DFT results

[harmonic transition-state theory on rev-vdW-DF2] the reaction TiCp2* → Ti(cyclo[CCHCHCHCH])(Cp)* + H* on Si-terminated TiSi(210) (axes b < c < a) (remark: this method missed its lab check on barriers; the surface itself rearranges): log10 of the forward rate coefficient in s⁻¹ at 200 °C = 8.5, log10 of the forward rate coefficient in s⁻¹ at 300 °C = 9.5, log10 of the forward rate coefficient in s⁻¹ at 400 °C = 10.2